compound; system; functional; internuclear distance of the Au–I bond [Å]
[AuI2]⁻(aq); linear, S = 0; B3LYP-D4/C-PCM with no outer waters; 2.627